Simulation summary

Calculations on ZrV7C4S4 [P-3m1] (middle pair) with LDA (remark: doubtful: it includes the strain energy of another functional's geometry) yield a pair binding energy (negative = bound) of 0.426 eV.
Calculations on Zr2NiCu [P2_1/m] with r²SCAN yield an a-axis lattice constant of 5.471 angstrom, a b lattice parameter of 4.172 angstrom, a length of lattice vector c of 6.510 angstrom, a mass density of 7.434 g/cm^3, a mean nearest-neighbour (NN) spacing of 2.595 angstrom and a β (conventional cell) of 113.7 degrees.
With r²SCAN, we obtain for Mg4Zr2Ag3AuGa4 [Pm] a mass density of 6.722 g/cm^3, a mean nearest-neighbour (NN) spacing of 2.692 angstrom, an a-axis lattice constant of 7.626 angstrom, a b lattice parameter of 4.402 angstrom, a length of lattice vector c of 8.341 angstrom and a β (conventional cell) of 107.8 degrees.
With HSE12s, we obtain for a (110)-oriented Hf2Pt3Pd surface [P4mm] (7.2 Å film) an electronic density of states near the Fermi level (within about 0.2 eV) of 0.330 states/eV per atom.